Computed values

Within r2SCAN meta-GGA, cubic W3Au (space group Fm-3m, #225) (remark: doubtful: the cell and its end members may not have kept one structure) is found to have a ΔE_mix vs. Im-3m W and Im-3m Au of 595.9 meV per atom.
WAu3 (space group Fm-3m) was studied in EAM (force field) (remark: doubtful: the cell and its end members may not have kept one structure), where its ΔE_mix vs. Im-3m W and Im-3m Au equals 416.1 meV per atom.